Calculated properties

compound	symmetry	theory	remark	E_form [eV per atom]
PbCo2F6	P-31m	MS-PBEl	doubtful: it includes the strain energy of another functional's geometry	-2.01
As2Cs3Na6O12Sb	No. 23	HSE06	-	-1.70
InGaAs2	Pmm2	OFR2	-	0.03
BiSiTe3	No. 148	PBEsol+D3(BJ)	-	-0.15
CoGeMnRh	No. 216	r2SCAN	-	-0.43
K4Zn4As2BiSb	I4mm	PBEsol	-	-0.34
Ca2LaAg2In7	R-3m	SevenNet-0 (machine-learned potential)	-	-0.35
Mn5Ni	P-62m	RPA@r2SCAN	-	0.00
Al2GaSb3	No. 156	HSE06	-	-0.27
Cs3FO4Se	No. 140	r2SCAN	-	-1.88
IrNiSr	No. 74	LDA	doubtful: it includes the strain energy of another functional's geometry	-0.19
Li2MgSiTe4	I-4	r2SCAN	-	-0.76
Al8AsN4P2Sb	No. 8	HSE06	-	-0.68
Nb2W3Mo4	P-3m1	TM	doubtful: it includes the strain energy of another functional's geometry	-0.10
PbS3Zn2	No. 164	SCAN	doubtful: it includes the strain energy of another functional's geometry	-0.56
AlNNb2	No. 194	r2SCAN	-	-0.83